Simulation summary

When BaTa2O6 (P-31m) (-0.8% biaxial strain in the (0001) plane) is calculated with PBEsol, the volume is 15 Å³ per atom.
We ran HSE06 on CaZr<sub>2</sub>Pt<sub>2</sub> (I4/mmm, no. 139) and found that its volume is 23 Å³ per atom.